{"formula": "gaseous ZnMe(dmae)", "case": "name: (2-dimethylaminoethoxo)(methyl)zinc", "xc": "G0W0@ωB97X-D3(BJ)//ωB97X-D3(BJ)", "binding energy of occupied level 1, counted from the highest, with levels of like energy grouped [eV]": 9.0}
{"formula": "gaseous TiCl3(OAc)", "case": "name: (acetato)trichlorotitanium", "xc": "G0W0@ωB97X-D3(BJ)//ωB97X-D3(BJ)", "remark": "not checked against measurements", "binding energy of occupied level 1, counted from the highest, with levels of like energy grouped [eV]": 11.3, "binding energy of occupied level 2, counted from the highest, with levels of like energy grouped [eV]": 11.4, "binding energy of occupied level 3, counted from the highest, with levels of like energy grouped [eV]": 11.9, "binding energy of occupied level 4, counted from the highest, with levels of like energy grouped [eV]": 12.1, "binding energy of occupied level 5, counted from the highest, with levels of like energy grouped [eV]": 12.4, "binding energy of occupied level 6, counted from the highest, with levels of like energy grouped [eV]": 12.7}
{"formula": "gaseous WCl3Br2", "case": "name: dibromotrichlorotungsten", "xc": "G0W0@ωB97X-D3(BJ)//ωB97X-D3(BJ)", "remark": "not checked against measurements", "binding energy of occupied level 1, counted from the highest, with levels of like energy grouped [eV]": 8.6, "binding energy of occupied level 2, counted from the highest, with levels of like energy grouped [eV]": 10.4, "binding energy of occupied level 3, counted from the highest, with levels of like energy grouped [eV]": 10.7, "binding energy of occupied level 4, counted from the highest, with levels of like energy grouped [eV]": 11.2, "binding energy of occupied level 5, counted from the highest, with levels of like energy grouped [eV]": 11.3, "binding energy of occupied level 6, counted from the highest, with levels of like energy grouped [eV]": 11.6}
{"formula": "gaseous SiH3(hfac)", "case": "name: (hexafluoroacetylacetonato)silane", "xc": "G0W0@ωB97X-D3(BJ)//ωB97X-D3(BJ)", "binding energy of occupied level 1, counted from the highest, with levels of like energy grouped [eV]": 10.7, "binding energy of occupied level 2, counted from the highest, with levels of like energy grouped [eV]": 11.2, "binding energy of occupied level 3, counted from the highest, with levels of like energy grouped [eV]": 12.3, "binding energy of occupied level 4, counted from the highest, with levels of like energy grouped [eV]": 13.2, "binding energy of occupied level 5, counted from the highest, with levels of like energy grouped [eV]": 13.8, "binding energy of occupied level 6, counted from the highest, with levels of like energy grouped [eV]": 14.9}